Computed values

Ti3AlB4 (P-6m2) was studied in r2SCAN+rVV10, harmonic, where its min ω_opt(Γ) (r2SCAN, < 0 if imaginary) equals 169 cm^-1, its r2SCAN wavenumber of the highest optical mode at Γ excluding the non-analytical term equals 934 cm^-1, its minimum r2SCAN phonon frequency at cell-doubling zone-boundary points (negative if imaginary) equals 77 cm^-1, its frequency of the most unstable phonon mode from r2SCAN (negative, or 0 if all modes are stable) equals 0 cm^-1, its ω_max (r2SCAN) equals 934 cm^-1 and its first moment of the normalized r2SCAN phonon density of states equals 481 cm^-1.

AgFe2Cl6 (C2) was studied in r2SCAN+U+rVV10, where its K0 equals 17 GPa.